Simulation summary

HgSe (Pa-3) by HSE06 with spin-orbit coupling → energy gap Eg from HSE06 with spin-orbit interaction 0.00 eV, E_inv (HSE06, negative for inverted bands) -0.78 eV